DFT results

{Ca11Y1}[Al7Mg1](Si12)O48:Ce | ΔSCF with PBEsol | E_em: 2.513 eV
{Ca6Y6}[Al4Hf4](Al10Si2)O48:Ce | ΔSCF with PBEsol | E_em: 2.665 eV
Ce in a {Ca10Y2}[Hf8](Al10Si2)O48 host | ΔSCF with PBEsol | E_em: 2.734 eV
{Y7Ca5}[Al4Hf4](Al11Si1)O48:Ce | VASP (LDA) | E_em: 2.654 eV | phonon broadening at 300 K: 218 meV
{Ca8Lu4}[Mg4Sc3Al1](Si12)O48:Ce | ΔSCF with PBEsol | E_em: 2.335 eV
Ce in a {Lu12}[Ga8](Al12)O48 host | ΔSCF with PBEsol | E_em: 2.581 eV
Ce in a {Lu10Y2}[Sc8](Al12)O48 host | ΔSCF with PBEsol | E_em: 2.586 eV
Ce in a {Lu12}[Al8](Al6Ga6)O48 host | ΔSCF with PBEsol | E_em: 2.659 eV
Ce in a {Y12}[Al5Ga3](Al7Ga5)O48 host | ΔSCF with PBEsol | E_em: 2.503 eV